Simulation summary

crystal; space group; system; functional; absorption edge at α = 10 μm⁻¹ [eV]; R at 589 nm [%]; refractive index at 589 nm; k at 589 nm; refractive index at 193 nm; k at 193 nm
Ag2CdSnTe4 (silver cadmium tin telluride); I-42m; under uniaxial strain of +2% in the [001] direction, other dimensions fixed; M11; 4.554; 16.44; 2.364; 0.000; 2.530; 0.863
Ga2Al4Sb5P; P3m1; -; evGW0@r²SCAN; 2.754; 32.05; 3.605; 0.121; 1.117; 2.798
Mg2LaTaO6 (magnesium lanthanum tantalum oxide); R-3; -; DD-RSH-CAM; 7.176; 9.247; 1.874; 0.000; 2.303; 0.000
CuC2N3; Cmcm; +2.4% shear strain between [001] and [100]; HSE06+D3(BJ); 3.872; 13.18; 2.140; 0.000; 2.176; 1.335